First-principles data

crystal & symmetry & functional & enthalpy of formation [eV atom⁻¹] & measured \\
\hline
AgAuBr₄ & C2/c, No. 15 & rev-vdW-DF2 & -0.22 & - \\
LiOH·H₂O & Cm, No. 8 & r²SCAN+rVV10 & -1.33 & LiOH(H2O) (C2/m): formation enthalpy -188.77 kcal/mol (single crystal, 298 K) \\
LaAg₃F₁₂ & R-3, No. 148 & r2SCAN meta-GGA & -1.91 & - \\
Li₃BO₃ & R3, No. 146 & r2SCAN meta-GGA & -2.35 & - \\